compound, space group, system, method, remark, result
orthorhombic VAgCs₂S₄, "Fddd, No. 70", "Sn_V, 25% Sn substitution", PBEsol, -, largest local magnetic moment (spin contribution) 0.077 μB
trigonal GaRbPH, "P3m1, No. 156", -, HISS, -, computed minimum direct band gap 2.890 eV
Ta4WMo5, P4/mmm, "(110) surface, 9.0 Å film", r2SCAN, -, surface formation energy 3.0 J/m2
tetragonal MoW₃, "I4/mmm, No. 139", "(100) surface plane, 6.7 Å thick film", r2SCAN, -, mean NN distance 2.678 Å; height difference between the highest and lowest nuclei in the film 4.351 Å; separation of the closest pair of atoms 2.665 Å
Sc5GeSe5, C2/m, -, PBEsol, -, E_form -1.6 eV per atom
trigonal Al₄Ga₃InSe₈, "P3m1, No. 156", "Pb_Ga (site 3 of 3), substituted fraction x = 1/9", HSE06+D3(BJ), -, computed electronic gap between occupied and empty levels 0.092 eV; largest local magnetic moment (spin contribution) 0.140 μB
cubic AlAgBaH₆, "F4̄3m, No. 216", "Ga_Al, substituted fraction x = 1/4", PBEsol, -, density of states within about 0.4 eV of the Fermi energy 0.075 states/eV per atom
trigonal GaGeTe₃, "P3̄1m, No. 162", -, SCAN+rVV10, doubtful: the gap is so narrow that the bands may be crossed or inverted, computed VBM–CBM gap 0.1 eV
rhombohedral Sn₂AuSb, "R3m, No. 160", "(112̄0) surface plane, 4.1 Å thick film", MACE-MPA-0 (machine-learned potential), -, surface formation energy 0.3 J/m2
orthorhombic Cu₂SiO₃, "Cmc2₁, No. 36", "(110) surface plane, 4.7 Å thick film", sX-LDA, -, ionisation energy 7.6 eV
kesterite Cu2ZnGeS4, I-4, "Ca substituting for Zn, 1 in 5", PET-OMat-S (machine-learned potential), -, energy of substitution -1.7 eV
rhombohedral yttrium scandate, "R3, No. 146", "Ti_Sc (site 2 of 2), substituted fraction x = 1/8", r2SCAN, -, M_tot per cell 1 μB; largest local magnetic moment (spin contribution) 0.690 μB
orthorhombic Cu₅Pt₆As, "Immm, No. 71", "Pt_Cu× (site 1 of 3), 36-atom host supercell", LDA, -, density of states within about 0.4 eV of the Fermi energy 0.507 states/eV per atom
Ca2AlGeP, P21/m, -, vdW-DF3-opt1, -, E_form -0.8 eV per atom
Cs2AgBiI2Br4, I4/mmm, -, PBEsol, -, E_form -1.2 eV per atom
ScHfZnIn, P4mm, "(110) surface, 6.7 Å film", PBEsol, -, density of states within about 0.2 eV of the Fermi energy 1.010 states/eV per atom
orthorhombic CuNiCoTi, "Pmmm, No. 47", "Au_Cu, substituted fraction x = 1/8", WC, -, density of states within about 0.4 eV of the Fermi energy 0.473 states/eV per atom
HfRh2Al5, I4/mmm, -, LDA, -, density of states within about 0.4 eV of the Fermi energy 0.387 states/eV per atom
wurtzite-stannite ZnAg₂GeS₄, -, "(010) surface plane, 13.9 Å thick film", r2SCAN, -, EA 4.0 eV
FeNaGe₂O₆ pyroxene, -, -, r2SCAN, not the ground state, computed VBM–CBM gap 1.9 eV
triclinic Hg₄Au₃AgSeS₃, "P1, No. 1", -, r2SCAN, doubtful: it relaxed to a cell whose proportions differ from the given one's by over 8%, V/N 25 Å³/atom
orthorhombic iridium diboride, "Pmmn, No. 59", "(100) surface plane, 7.8 Å thick film", rVV10, -, E_vac − EF 5.3 eV
La2PtGa, P21/m, "(010) surface, 6.5 Å film", HSE06, -, E_vac − EF 3.1 eV
rhombohedral AgNi₆S₈, "R3̄, No. 148", "Se_S (next to 1 Ag and 3 Ni), substituted fraction x = 1/16", PBEsol, -, energy of substitution 0.3 eV
Ti3Fe4P4, Immm, "Mo substituting for Ti (6-fold site), 1 in 9", SevenNet-0 (machine-learned potential), -, energy of substitution 1.6 eV
BeCdSn2As4, I-42m, "neutral Sn vacancy, 32-atom cell, from the pure elements", vdW-DF3-opt2, doubtful: it includes the strain energy of another functional's geometry, formation energy 3.5 eV
ScNbSi, I4/mmm, -, mBEEF, -, computed VBM–CBM gap 0.0 eV
Ti3RuPd4, P4/mmm, "(110) surface, 9.0 Å film", HSE06, doubtful: it includes the strain energy of another functional's geometry, surface formation energy 1.9 J/m2
MnNi4Si2Ge4, I-42m, -, MACE-MPA-0 (machine-learned potential), -, arithmetic mean of the Voigt and Reuss shear moduli 46.74 GPa; VRH Young's modulus 125.0 GPa; single-crystal elastic constant C11 183.8 GPa; single-crystal elastic constant C12 99.24 GPa; single-crystal elastic constant C13 96.25 GPa; single-crystal elastic constant C33 200.5 GPa
rhombohedral CoMg₇Ge₆O₂₁, "R3̄, No. 148", intermediate pair configuration, PBEsol, doubtful, pair interaction energy (negative = attractive) -0.079 eV
hexagonal Cu₂Nb, "P6/mmm, No. 191", "(112̄0) surface plane, 6.4 Å thick film", PBEsol, -, E_vac − EF 4.9 eV
monoclinic Ga₂Zn₂Mn₃, "C2/m, No. 12", -, PBEsol+DMFT, -, long-time d-shell moment in the paramagnet (maximum over sites) 2.724 μB; maximum equal-time d-shell moment 3.074 μB